DFT results

At the PBEsol+SOC level, cubic V$_{6}$PdGa (Pm$\bar{3}$, no. 200) shows an electronic density of states near the Fermi level (within about 0.2 eV) of 1.700 states/eV per atom, a largest local magnetic moment (spin contribution) of 0.078 μB and a highest atom-resolved orbital moment m$_{L}$ in absolute value of 0.003 μB.
According to GGA-PBEsol, trigonal Cs$_{2}$YScSe$_{4}$ (P$\bar{3}$m1, no. 164) has a CBM effective mass of 0.54 m₀.
At the rev-vdW-DF2 level, AsFCl2 (Cm, no. 8) (at a pressure of 2 GPa) shows a CBM effective mass of 0.74 m₀.
At the AM05 level, AlB2-type niobium diboride shows an electronic density of states near the Fermi level (within about 0.2 eV) of 0.339 states/eV per atom and an average v$_{F}$ of 8.246 10⁵ m/s.
At the AM05 level, monoclinic Hf$_{2}$PtNiSi$_{4}$ (Pm, no. 6) (-1.5% biaxial strain in the (001) plane) shows an electronic density of states near the Fermi level (within about 0.2 eV) of 0.265 states/eV per atom, a strain energy of 5.107 meV/atom and an average in-plane stress (tensile positive) of -3.789 GPa.
At the SCAN+rVV10 level, hexagonal CuCN (copper cyanide) (P6mm, no. 183) (-1.2% biaxial strain in the (11-20) plane) shows a computed E$_{gap}$ of 0.9 eV.
At the SevenNet-l3i5 (machine-learned potential) level, Ru4IrNiAl6 (P4mm) shows an elastic stiffness coefficient c$_{44}$ of 45.51 GPa, a Poisson's ratio (Voigt–Reuss–Hill average) of 0.366, a polycrystalline longitudinal sound velocity of 5.757 km s⁻¹, an isotropic aggregate V$_{S}$ of 2.644 km s⁻¹ and a θ$_{D}$ from the mean sound velocity of 372.5 K.
According to GGA-PBEsol, rhombohedral RuYF$_{6}$ (R$\bar{3}$m, no. 166) has a ΔH$_{f}$ of -2.6 eV atom⁻¹.
According to LDA, tetragonal VMnFe (P4/nmm, no. 129) (remark: doubtful: the cell isn't fully relaxed) has a total magnetic moment per atom of 0.2 Bohr magnetons per atom.
According to HSE, monoclinic Be$_{4}$Mg$_{2}$SeTe$_{5}$ (Cm, no. 8) (at 2 GPa) has a computed E$_{gap}$ of 2.9 eV.
According to LDA, cubic PtCo$_{2}$ (Fd$\bar{3}$m, no. 227) (spins tetrahedral) has an electronic density of states near the Fermi level (within about 0.2 eV) of 2.352 states/eV per atom, a largest local magnetic moment (spin contribution) of 1.162 μB and an E − E(parallel-spin start) of 230.2 meV per Co atom.
At the PET-OMat-S (machine-learned potential) level, cubic CsRbCu$_{2}$H$_{4}$ (F$\bar{4}$3m, no. 216) shows a ΔH$_{f}$ of -0.1 eV atom⁻¹.
At the GGA-PBEsol level, 9R perovskite barium metasilicate (-1.5% biaxial strain in the (0001) plane) shows a hole effective mass m$_{h}$* harmonically averaged over directions of 2.024 m₀ and an average in-plane stress (tensile positive) of -5.852 GPa.
According to r²SCAN, tetragonal MnCdAl$_{2}$ (I4/mmm, no. 139) (remark: not the ground state) has a total magnetic moment per atom of 0.6 Bohr magnetons per atom.
According to PET-OMAD-S (machine-learned potential), In2Ga2AsSb3 (P4mm) has a lowest optical phonon frequency at Γ (imaginary shown as negative) of -72.17 1/cm.
At the LDA level, tetragonal MgMnGe (P4/nmm, no. 129) (remark: doubtful: it includes the strain energy of another functional's geometry) shows a ΔH$_{f}$ of -0.2 eV atom⁻¹.